Simulation summary

- Sc3Au2Cu [P4/mmm], (101) surface, 12.6 Å film: MACE-MPA-0 (machine-learned potential) surface energy per unit area 1.30 J/m^2
- CaFeSn3 (100) [I4mm], 4.7 Å film: r2SCAN meta-GGA (remark: doubtful: it includes the strain energy of another functional's geometry) surface energy per unit area 0.53 J/m^2
- Sc2ZnN [Cmcm], (001) surface, 8.8 Å film: HISS (remark: doubtful: it includes the strain energy of another functional's geometry) surface energy per unit area 1.49 J/m^2
- K2TlBr3 [Immm], (010) surface, 16.3 Å film: DFT-LDA (remark: doubtful: it includes the strain energy of another functional's geometry) surface energy per unit area 0.16 J/m^2
- HfPd5In4 (110) [P4/mmm], 7.0 Å film: PET-OMat-S (machine-learned potential) surface energy per unit area 0.85 J/m^2
- ordered Hf0.8Ti0.2Zn (101) [P4/mmm], 9.5 Å film: HSE06 hybrid DFT surface energy per unit area 2.09 J/m^2
- Sr2La4Sn3O2 (101) [I4/mmm], 9.7 Å film: HISS+SOC (remark: doubtful: it includes the strain energy of another functional's geometry) surface energy per unit area 0.75 J/m^2
- Ca3Pd2Sn3 (010) [C2/m], 11.5 Å film: PET-OMAD-S (machine-learned potential) surface energy per unit area 1.05 J/m^2